1. amorphous Hf0.7Nb0.3Ox: r2SCAN+rVV10 (remark: a learned potential made the glass; this method failed its lab check; its conductivities tend to be low) kAF (T = 600 K) 0.954 W/(m·K)